First-principles data

MgPd₂O₃ in C2/m, monoclinic, at the lattice parameters of MgNi₂O₃ by r2SCAN meta-GGA → mean density of states in a window of roughly ±0.4 eV centred on EF 0.390 states/eV per atom, highest Γ-point phonon frequency of the simulation cell 592.4 cm⁻¹
cubic perovskite SrNbO₃ by GGA-PBEsol → mean density of states in a window of roughly ±0.4 eV centred on EF 0.238 states/eV per atom, highest Γ-point phonon frequency of the simulation cell 771.4 cm⁻¹
Ag₃Cd₂BiO₆ in C2/m, monoclinic, under biaxial strain of -1% in the (010) plane by mBEEF → mean density of states in a window of roughly ±0.4 eV centred on EF 0.198 states/eV per atom, strain energy 2.227 meV atom⁻¹, direction-averaged in-plane stress σip (positive for tension) -2.026 GPa
SrAuAg in P-1 by DFT-LDA → mean density of states in a window of roughly ±0.4 eV centred on EF 0.356 states/eV per atom
L12 CrPd₃ by WC → mean density of states in a window of roughly ±0.4 eV centred on EF 1.196 states/eV per atom, largest local magnetic moment (spin contribution) 2.977 μB
WHfMo₂S₈ in P-6m2, hexagonal by HSE06+D3(BJ) → mean density of states in a window of roughly ±0.4 eV centred on EF 0.080 states/eV per atom
BaSr₃Cu₄Sb₄ in C2/m, monoclinic by GGA-PBEsol → mean density of states in a window of roughly ±0.4 eV centred on EF 0.220 states/eV per atom
Ir₆Zn₃ZrAl₂ in Immm, orthorhombic, under biaxial strain of +1.5% in the (100) plane by DFT-LDA → mean density of states in a window of roughly ±0.4 eV centred on EF 0.256 states/eV per atom
CoTiNi₂N in P4/mmm, tetragonal by r2SCAN meta-GGA (remark: doubtful) → mean density of states in a window of roughly ±0.4 eV centred on EF 0.884 states/eV per atom, spin polarisation of the electronic states near the Fermi level -58.11 %, highest Γ-point phonon frequency of the simulation cell 641.6 cm⁻¹, largest local magnetic moment (spin contribution) 1.376 μB
Ba2PbGe in C2 by DFT-LDA → mean density of states in a window of roughly ±0.4 eV centred on EF 0.484 states/eV per atom
Nb3SnS7Se in P3m1 by DFT-LDA → mean density of states in a window of roughly ±0.4 eV centred on EF 0.604 states/eV per atom
FeN in I4/mmm by r2SCAN meta-GGA → mean density of states in a window of roughly ±0.4 eV centred on EF 0.769 states/eV per atom, highest Γ-point phonon frequency of the simulation cell 511.9 cm⁻¹, largest local magnetic moment (spin contribution) 3.240 μB
SrPtAs in Fdd2, orthorhombic by HSE06 hybrid DFT → mean density of states in a window of roughly ±0.4 eV centred on EF 0.326 states/eV per atom
Ta2W2S7Se in P3m1 by HSE06+D3(BJ) → mean density of states in a window of roughly ±0.4 eV centred on EF 0.276 states/eV per atom
Ga₆N₂P₃As in P3m1, trigonal, under biaxial strain of +1% in the (0001) plane by GGA-PBEsol → mean density of states in a window of roughly ±0.4 eV centred on EF 0.064 states/eV per atom, strain energy 2.093 meV atom⁻¹, direction-averaged in-plane stress σip (positive for tension) 1.913 GPa
Sr₂Au₄ZnAgAl₄ in C2/m, monoclinic, at a pressure of 1 GPa by GGA-PBEsol → mean density of states in a window of roughly ±0.4 eV centred on EF 0.340 states/eV per atom
V₂CrFe in C2, monoclinic by HSEsol → mean density of states in a window of roughly ±0.4 eV centred on EF 0.465 states/eV per atom, highest Γ-point phonon frequency of the simulation cell 359.7 cm⁻¹
rock-salt YSe in Fm-3m by r2SCAN+SOC → mean density of states in a window of roughly ±0.4 eV centred on EF 0.466 states/eV per atom
Zr₂STe₃ in Cm, monoclinic by LAK → mean density of states in a window of roughly ±0.4 eV centred on EF 0.172 states/eV per atom
Sn₄Ge₂Si₃C₃ in Cm, monoclinic by HSE06 hybrid DFT → mean density of states in a window of roughly ±0.4 eV centred on EF 0.086 states/eV per atom, Ge₂SiC–Sn₂SiC mixing energy (P3m1 endmembers as reference) 10.54 meV atom⁻¹
Co9Ni2Ir in P-62m by r2SCAN meta-GGA → mean density of states in a window of roughly ±0.4 eV centred on EF 0.777 states/eV per atom, spin polarisation of the electronic states near the Fermi level -59.82 %, highest Γ-point phonon frequency of the simulation cell 279.7 cm⁻¹, largest local magnetic moment (spin contribution) 1.926 μB, Co₃Ni–Co₃Ir mixing energy (P-6m2 endmembers as reference) -20.72 meV atom⁻¹
WV₃S₈ in P-6m2, hexagonal by r2SCAN+D3(BJ)+SOC → mean density of states in a window of roughly ±0.4 eV centred on EF 0.206 states/eV per atom, largest local magnetic moment (spin contribution) 0.998 μB, maximum absolute m_orb over all atomic sites 0.007 μB
Ag₂LiSb in P6₃/mmc, hexagonal by vdW-DF-cx → mean density of states in a window of roughly ±0.4 eV centred on EF 0.121 states/eV per atom, highest Γ-point phonon frequency of the simulation cell 411.3 cm⁻¹
HfZr₅Ga₃O₃ in Cm, monoclinic by r2SCAN meta-GGA → mean density of states in a window of roughly ±0.4 eV centred on EF 0.645 states/eV per atom, highest Γ-point phonon frequency of the simulation cell 448.2 cm⁻¹, Hf₂GaO–Zr₂GaO mixing energy (R3m endmembers as reference) -2.349 meV atom⁻¹
Sc₃CoPt₂ in P4/mmm, tetragonal by r2SCAN meta-GGA → mean density of states in a window of roughly ±0.4 eV centred on EF 0.437 states/eV per atom, spin polarisation of the electronic states near the Fermi level 24.82 %, largest local magnetic moment (spin contribution) 1.462 μB
HfNbRuZn in I4/mmm, tetragonal by GGA-PBEsol → mean density of states in a window of roughly ±0.4 eV centred on EF 0.782 states/eV per atom, G_Hill 49.72 GPa, Young's modulus E in the Hill approximation 136.0 GPa, highest Γ-point phonon frequency of the simulation cell 216.8 cm⁻¹, Hf₂RuZn–Nb₂RuZn mixing energy (P4/mmm endmembers as reference) 49.18 meV atom⁻¹, Hill-averaged Poisson ratio 0.368
MnPtNi2N in P4/mmm by rev-vdW-DF2+SOC → mean density of states in a window of roughly ±0.4 eV centred on EF 0.969 states/eV per atom, largest local magnetic moment (spin contribution) 2.879 μB, maximum absolute m_orb over all atomic sites 0.049 μB
PdPtTe₂ in C2/m, monoclinic by GGA-PBEsol → mean density of states in a window of roughly ±0.4 eV centred on EF 0.517 states/eV per atom, highest Γ-point phonon frequency of the simulation cell 168.8 cm⁻¹, PdTe–PtTe mixing energy (P63/mmc endmembers as reference) -11.84 meV atom⁻¹
MnFe₃ in Pm-3n, cubic by HSE06 hybrid DFT → mean density of states in a window of roughly ±0.4 eV centred on EF 0.658 states/eV per atom, spin polarisation of the electronic states near the Fermi level -65.25 %, highest Γ-point phonon frequency of the simulation cell 257.7 cm⁻¹, largest local magnetic moment (spin contribution) 3.822 μB
Sc₃GeC in Pm-3m, cubic by mBEEF → mean density of states in a window of roughly ±0.4 eV centred on EF 0.450 states/eV per atom
YZrB₄ in P6/mmm, hexagonal, superlattice period 1 + 1 by HSE12s → mean density of states in a window of roughly ±0.4 eV centred on EF 0.194 states/eV per atom, G_Hill 215.7 GPa, Young's modulus E in the Hill approximation 482.2 GPa, elastic stiffness coefficient c11 514.2 GPa, elastic stiffness coefficient c12 41.71 GPa, elastic stiffness coefficient c13 92.35 GPa
HfNb₃V₂N₆ in P3m1, trigonal by DFT-LDA → mean density of states in a window of roughly ±0.4 eV centred on EF 0.338 states/eV per atom